Calculated properties

Compound & Symmetry & System & Method & Remark & Result \\
\hline
HfSeTe & - & 2D slab, bilayer, 0° twist, Te atop Se & PBE+D3(BJ) & - & lattice parameter a 3.808 Å; average distance from each atom to its closest neighbor 2.737 Å; thickness d from the bottommost to the topmost atom 10.42 Å; center-to-center interlayer distance 7.040 Å \\
ordered Ga$_{0.5}$Al$_{0.25}$In$_{0.25}$P & No. 111 & 1 + 1 superlattice & HSE06@PBE & - & calculated electronic band gap 2.07 eV \\
Bi$_{2}$Te$_{2}$Se & - & 2D slab, 180°-twisted bilayer, Te-on-Te stacking & PBE+D3 & - & adhesion energy between the two layers 0.228 J m⁻² \\
Y$_{2}$Te$_{2}$Se & - & 2D slab, 180°-twisted bilayer, Te-on-Te stacking & HSE & - & calculated electronic band gap 1.24 eV \\
LiAg3 & I4/mmm & - & r²SCAN & - & enthalpy of formation -0.13 eV/atom \\
SnS2 & - & sheet, two layers, parallel, S over a deeper S & HSE & - & E$_{vac}$ − E$_{CBM}$ 5.00 eV \\
MoSTe & - & sheet & HSEsol & doubtful & E$_{vac}$ − E$_{VBM}$ 4.91 eV \\
SnSb2Te4 & - & sheet, two layers, turned 180°, Te over Te & rVV10 & - & adhesion energy between the two layers 0.244 J m⁻² \\
V$_{2}$Cs$_{2}$I$_{3}$Br$_{3}$ & P-3m1 & superlattice with a 2 + 2 repeat & RPBE & not the ground state & net magnetic moment μ 0.60 μ_B/atom \\
HfSSe & P3m1 & - & PET-MAD-S 1.6+D3(BJ) (machine-learned potential) & - & G$_{Hill}$ 22.13 GPa; polycrystalline Young's modulus (Hill) 54.72 GPa; single-crystal elastic constant C11 128.7 GPa; single-crystal elastic constant C12 25.96 GPa; single-crystal elastic constant C13 8.74 GPa; single-crystal elastic constant C33 33.98 GPa \\
Re$_{6}$WMo & P-6m2 & superlattice with a 1 + 1 repeat & PET-OMAD-S (machine-learned potential) & - & G$_{Hill}$ 86.04 GPa; polycrystalline Young's modulus (Hill) 236.5 GPa; single-crystal elastic constant C11 452.1 GPa; single-crystal elastic constant C12 285.5 GPa; single-crystal elastic constant C13 224.8 GPa; single-crystal elastic constant C33 455.0 GPa \\
Ge$_{2}$SbBiSe$_{5}$ & - & 2D slab, parallel-stacked bilayer, Se on top of Se & LDA & doubtful & E$_{vac}$ − E$_{CBM}$ 5.02 eV \\
Bi$_{2}$Se$_{2}$Te & - & 2D slab, parallel-stacked bilayer, Se on top of Se & vdW-DF-cx & - & calculated minimum direct band gap 1.103 eV \\
WSeTe & - & sheet, two layers, parallel, Se over a hollow & RPBE & - & calculated electronic band gap 0.77 eV \\
Li$_{2}$BSb & Fm-3m & - & GGA-PBE & - & average volume per atom 15.2 A^3/atom \\
BeSiCS & - & sheet & PBE+D3(BJ) & doubtful & E$_{vac}$ − E$_{CBM}$ 4.46 eV \\